DFT results

Task: estimate the Stillinger-Weber (force field) result for Cd2SeTe [P3m1].
Answer: atomic volume 31 Å3/atom